formula; symmetry; theory; remark; formation energy from the elements [eV per atom]
ScGaIn2O6; R3; MACE-MPA-0 (machine-learned potential); -; -2.24
BaPbCaWO6; I-4; vdW-DF2; -; -2.82
K4Na2MnCl8; I4/mmm; PET-OMat-S (machine-learned potential); -; -1.88
WSi3C4; P3m1; r2SCAN; -; -0.09
ordered PdSi0.5Ge0.5; Pmc21; PBE; doubtful: it includes the strain energy of another functional's geometry; -0.41
Fe4Co6Mn5Ni intermetallic; Fmmm; PET-OMat-S (machine-learned potential); -; 0.03
Ge2N2O; Cmc21; LDA; doubtful: it includes the strain energy of another functional's geometry; -0.87
hafnium platinum selenide (HfPt2Se6); C2/m; MACE-MPA-0+D3(BJ) (machine-learned potential); -; -0.67
zirconium molybdenum nitride (ZrMoN2); P-6m2; revPBE; doubtful: it includes the strain energy of another functional's geometry; -0.96
Sc2GeSiO7; Cm; SevenNet-0 (machine-learned potential); -; -2.89
barium strontium titanium telluride (BaSrTi2Te6); P-6m2; LDA; doubtful: it includes the strain energy of another functional's geometry; -0.99
inverse perovskite Ba3PbO; Pm-3m; PBEsol; -; -1.42